La$_2$SnSi$_3$Sb$_2$ [Fmmm] was studied in DFT-HSE06 (remark: doubtful: the cell and its end members may not have kept one structure), where its ΔH$_{mix}$ relative to LaSn$_2$Sb (P4/mmm) and LaSi$_2$Sb (P4/mmm) equals 31.96 meV per atom.